DFT results

Calculations on BaLuF5 (P4/mmm) with HSE06 hybrid DFT yield a calculated smallest direct band-gap energy E_g,dir of 8.75 eV.

With HSE06 hybrid DFT, we obtain for potassium hexafluorohafnate (P-62m) a calculated smallest direct band-gap energy E_g,dir of 9.45 eV.

Calculations on NbReS2Br2 (Imm2) with HSE06 hybrid DFT yield a calculated smallest direct band-gap energy E_g,dir of 0.99 eV.

Calculations on RbUO3 (Pm-3m) with r2SCAN+U yield a calculated smallest direct band-gap energy E_g,dir of 2.44 eV.

Calculations on Cd2AsCl2 (P21/c) with r2SCAN meta-GGA yield a calculated smallest direct band-gap energy E_g,dir of 1.62 eV.

Calculations on RbNaP2O6 (C2) with HSE06 hybrid DFT yield a calculated smallest direct band-gap energy E_g,dir of 7.25 eV.

With HSE06 hybrid DFT, we obtain for Os3As4Te2 (P21/c) a calculated smallest direct band-gap energy E_g,dir of 1.98 eV.

With HSE06 hybrid DFT, we obtain for Cd3PI3 (Pm) a calculated smallest direct band-gap energy E_g,dir of 2.25 eV.

Calculations on strontium tetraborate (Pmn21) with HSE06 hybrid DFT yield a calculated smallest direct band-gap energy E_g,dir of 9.56 eV, a density of 4.02 g/cm^3 and a signed distance to the hull of all other phases (positive above) of -6 meV atom⁻¹. In the lab, it shows a density of 4 g/cm³.

Calculations on CaBe3O4 (P-62c) with HSE06 hybrid DFT yield a calculated smallest direct band-gap energy E_g,dir of 5.47 eV.

With r2SCANh, we obtain for tetragonal calcium tungstate a calculated smallest direct band-gap energy E_g,dir of 5.53 eV, a density of 6.17 g/cm^3 and a signed distance to the hull of all other phases (positive above) of -138 meV atom⁻¹. Experimentally, it has a density of 6.06 g/cm³ (phosphor).

Calculations on Cs2Cr3ThO12 (R32) with r2SCAN meta-GGA yield a calculated smallest direct band-gap energy E_g,dir of 3.16 eV.